Within DFT (r2SCAN), LaAgAu4Ga2 [R-3m, No. 166] is found to have a mean net atomic charge of La from Bader analysis of 1.73 e, a mean net atomic charge of Ag from Bader analysis of 0.18 e, a mean net atomic charge of Au from Bader analysis of -0.74 e and a mean net atomic charge of Ga from Bader analysis of 0.53 e.